{"formula": "RhMnS4", "sg": "P21/c", "xc": "PET-OMat-S (machine-learned potential)", "volume [Å³/atom]": 14.3}
{"formula": "Si2CGe", "sg": "R3m", "xc": "PET-OMat-S (machine-learned potential)", "volume [Å³/atom]": 15.3}
{"formula": "Ca3Hg2", "sg": "P4/mbm", "xc": "PET-OMAD-S (machine-learned potential)", "volume [Å³/atom]": 29.1}
{"formula": "InGaAlP3", "sg": "C2221", "xc": "SevenNet-l3i5 (machine-learned potential)", "volume [Å³/atom]": 22.7}
{"formula": "CdZnAs2S6", "sg": "C2", "xc": "PBE+D3(BJ)", "volume [Å³/atom]": 21.5}
{"formula": "Ge4SnSiN8", "sg": "R3m", "xc": "vdW-DF-C09", "volume [Å³/atom]": 10.5}
{"formula": "In2BiGaO6", "sg": "R3", "xc": "SevenNet-0 (machine-learned potential)", "volume [Å³/atom]": 13.1}
{"formula": "BiSbTe3", "sg": "R3m", "xc": "PBE+D3(BJ)", "volume [Å³/atom]": 32.3}